DFT results

Task: estimate the transition-state theory on r²SCAN+rVV10 result for the reaction [C5H14NSi]* + RuCpEt(CO)2 → Et* + [C5H14NSi]Ru(C5H5)(CO)2* (RuCpEt(CO)2 = dicarbonyl(cyclopentadienyl)(ethyl)ruthenium) at a full inhibitor layer of (dimethylamino)trimethylsilane (bound by SiMe3(NMe2) → SiC5H14N* + ½ H2; 1.9 per nm²) on clean ruthenium (0001) surface (1.57 nm² surface unit cell, gas-phase pressure of 10 Pa) (remark: not checked against measurements; from a constrained structure, not a true saddle; with estimated vibrations).
Answer: log10[k(250 °C)/s⁻¹] for the adsorbed precursor state reacting -20.8

Q: What does transition-state theory on r²SCAN+rVV10 give for the reaction N-H* + NiCp2 → N-Ni(C5H5)* + CpH (NiCp2 = bis(cyclopentadienyl)nickel) on a-Si3N4 with an areal density of 4.3 per nm² for NH2 and 4.3 per nm² for NH (1.16 nm² surface unit cell, gas-phase pressure of 10 Pa) (remark: not checked against measurements; its edge-sharing tetrahedra may be unusually reactive; one patch of a glass that a learned potential made; the slab has a lower form)?
A: The Arrhenius desorption energy E_des of the gaseous product, T = 250 °C is 0.73 eV, the log₁₀ of the Arrhenius prefactor for desorption of the gaseous reaction product, in s⁻¹, at 250 °C is 19.2 and the log10 k in s⁻¹ for the product desorption step at 250 °C is 12.2.